DFT results

[HSE06 hybrid DFT] rhombohedral P4Sn3 (11-20) (space group R-3m), 8.2 Å film: electron affinity (EA) = 4.64 eV
[GGA-PBEsol] monoclinic BaBr2HgO2Pb (010) (space group Cm), 10.3 Å film: computed band gap Eg = 2.79 eV